First-principles data

Cu2BaO2 (I4_1/amd), Cu(2p) photoemission peak, reference: copper, in space group 225 / DFT (r2SCAN) / binding energy with respect to the top of the valence band 932.53 eV / core-level shift -0.17 eV / core-level shift excluding final-state screening -1.20 eV / final-state relaxation component of ΔBE 1.03 eV